DFT results

Compound & System & Method & Remark & Rise of the F (at 7.01 fs) [Å] & Rise of the F (at 15.27 fs) [Å] & Rise of the F (at 23.46 fs) [Å] & Rise of the F (at 34.96 fs) [Å] & Rise of the F (at 47.8 fs) [Å] \\
\hline
initially bare cubic TaN(100), then modified (N replaced by 3 F: 1.3 per nm²) & recoil ejection of F from the surface, outward normal impulse on an outermost fluorine atom bound to 1 surface tantalum atom, recoil energy 6.3 eV, one trajectory in a 0.77 nm² simulation cell at 0 K & r²SCAN molecular dynamics & the fragment may still share charge with the slab where its flight was stopped & 0.54 & 1.07 & 1.51 & 2.04 & 2.58 \\